formula, case, theory, remark, stable defect charge state q from VBM to CBM of Ge [e]
O dangling bond with a single Ge back-bond near the GeO2/Ge(111) interface, distance from interface 2 into the amorphous GeO2: 5.3 Å, TASK, one site in one model; shallow levels aren't counted, -1
a Ge dangling bond (backed by three Ge) with added H near the interface of SiO2 on Ge(001), 1.0 Å into the Ge from interface 2, r²SCAN, one site in one model; shallow levels aren't counted; a lower structure may be missing, 0.00